Within DFT-LDA, Cs2NaRhF6 (Fm-3m) is found to have a volume of 15.3 Å³/atom. InTi2Si (P4/mmm) (on the lattice of Ti2InGa) was studied in HSE12s, where its density of states within about 0.2 eV of the Fermi level equals 0.301 states/eV per atom and its mean Fermi velocity equals 5.557 10⁵ m/s.